Computed values

In₂Ga₂P₃As (space group Pm, #6), neutral indium on the gallium site (site 2 of 4), simulation box of 32 atoms | DFT-r2SCAN | calculated widest gap near the Fermi level 0.898 eV | calculated gap between filled and empty levels 0.898 eV
In2GaAlN2P2 (space group Pm) | DFT-r2SCAN | mean distance from Ga to its nearest neighbour 2.021 Å | mean distance from In to its nearest neighbour 2.226 Å